Computed values

gaseous MnF2⁻, quintet, anion of: manganese difluoride; ωB97X-D3(BJ); center-to-ligand Mn-F separation 1.848 Å; ∠F–Mn–F 180 degrees
single P atom adsorbed on a suspended 2H-MoSe2 monolayer; rev-vdW-DF2 (remark: the same atoms are lower as another defect; not checked against measurements); formation energy when neutral (from black P) 2.97 eV
Si–N bond cleavage in Si(NH2)3-NHSi(CH3)3 (a cluster model of SiCN) by OH⁻ in aqueous solution, 3 additional explicit water molecules, 1 M etchant, associative mechanism; ωB97M-V/C-PCM//B3LYP-D4 (remark: this method missed its lab check; in ωB97M-V/SMD it lies below a neighboring minimum, so is no barrier from that side); TS3 free energy vs. free reactants (Si-N bond rupture, 25 °C) 59.2 kJ/mol
w-GaN:La with La at 16.7% of cation sites, (0001) thin film under +1% biaxial strain, one quasirandom Ga40La8N48 supercell; r2SCAN+rVV10; average Bader charge per Ga atom 1.62 e; average Bader charge per La atom 1.86 e; average Bader charge per N atom -1.66 e
InGaZnO4 quenched into the amorphous state at 3 K ps⁻¹, O atom (bonded to 2 In and 2 Zn; 3.48 Å from the defect) at interstitial H (charge -1; as H on metal; nearest metals Zn at 1.8 Å, In at 1.9 Å, Zn at 2.5 Å, In at 3.4 Å and Zn at 3.5 Å); r2SCAN (remark: not checked against measurements; a learned potential made the glass; usually not the lowest form at this charge; includes a lasting rearrangement of the glass; without the cell's charged background, about 0.2 eV higher per unit of positive charge; with the core hole its sign may differ); initial-state O 1s core-level binding energy shift relative to the O average in the defect-free film 0.15 eV; O 1s binding energy shift without final-state effects, relative to the same atom in the absence of the defect 0.20 eV
Si3Ge:In (P-4m2, 4.17% of Si sites, [In] = 1.5×10²¹ cm⁻³), ordered alloy, periodic array of neutral dopants, site beside 2 Si and 2 Ge, at the undoped r2SCAN lattice, site symmetry mm2, no spin-orbit coupling; LAK on r2SCAN geometries (remark: the same calculation in HSE06 missed its lab check; another form is close in energy, and other methods may prefer it); rigid-band c-axis hole optical mass of the dopant-free host at the same carrier concentration 0.390 m_0; m_opt,⊥c of the pristine host under rigid-band hole doping to the same carrier concentration 0.388 m_0
HNMe2 adsorbed on aminated monoclinic HfO2(001), with 3.8 bridging NH2 and 3.8 bridging OH per nm², not dissociated, surface concentration 0.95E14 cm-2; r2SCAN+rVV10 (remark: not checked against measurements; the surface is metastable, as it has a lower form); energy of adsorption, negative when adsorption is favorable -0.89 eV
otherwise H-terminated Ge(001)-(2×1), reaction BH3(g) → BH2* + H* (dissociative adsorption) at the two atoms of one dimer (bare Ge and bare Ge), cell cross-section 2.56 nm² parallel to the surface; RPBE//r2SCAN+rVV10 (remark: r2SCAN+rVV10 missed its lab check on barriers); forward reaction barrier from the adsorbed state 0.12 eV; apparent barrier referenced to separated reactants -0.82 eV
gas-phase dissociation SeMe(CF3)⁻ (in loosely held pieces) → Se(CF3) + CH3⁻; ωB97M-V//ωB97X-D3(BJ) (remark: not checked against measurements); dissociation energy D_0 2.95 eV
4H-SiC(0001), with one H on each top Si atom, after adsorbing 2.0 H per nm², removal of one surface atom as CH4(g), 0.98 nm² cell; rev-vdW-DF2//r2SCAN+rVV10 (remark: not checked against measurements; a rebuilt layer, which a real surface needn't reach; an upper bound; on the hexagonally stacked one of this polytype's two terraces); energy required for removal at the least strongly held site found, any ligands being taken from the surface 2.94 eV
SiCl2F2(ads) → SiCl2F(ads) + F(ads) on Si-terminated RhSi(011) (MnP type, axes b < a < c); harmonic transition-state theory on RPBE//rev-vdW-DF2 (remark: further bonds break past the saddle; the reactant is unbound in this method, so this means little); lg(k_fwd/s⁻¹) at 200 °C 1.7; lg(k_fwd/s⁻¹) at 300 °C 3.5; lg(k_fwd/s⁻¹) at 400 °C 4.8
amorphous Si3N4 with 4.3×10¹⁴ cm⁻² NH2 and 4.3×10¹⁴ cm⁻² NH, inhibitor layer of methanethiol (bound by MeSH + NH2* → CH3S* + NH3), cell footprint 1.16 nm²; HSE06-D3(BJ)//r2SCAN+rVV10 (remark: r2SCAN+rVV10 missed its lab check on layers' densities and losses; one patch of a glass that a learned potential made; the slab has a lower form; this layer may not form); ΔE per molecule added, θ = 0 → 0.9 nm⁻² -0.36 eV; ΔE per molecule added, θ = 0.9 → 1.7 nm⁻² -0.28 eV; ΔE per molecule added, θ = 1.7 → 2.6 nm⁻² -0.21 eV; ΔE per molecule added, θ = 2.6 → 3.4 nm⁻² -0.09 eV; ΔE per molecule added, θ = 3.4 → 4.3 nm⁻² 0.39 eV